- orthorhombic CH2ClI (Pna2_1, No. 33): PBEsol+D3(BJ) computed bandgap 3.57 eV
- orthorhombic Co6TaTi5 (Cmmm, No. 65), at 5 GPa: PBEsol computed bandgap 0.00 eV
- orthorhombic Ag12AuGa3 (Fmm2, No. 42): AM05 computed bandgap 0.00 eV
- LaLi3Al2 (P6/mmm), -0.5% uniaxial strain along [11-20]: revTPSS computed bandgap 0.00 eV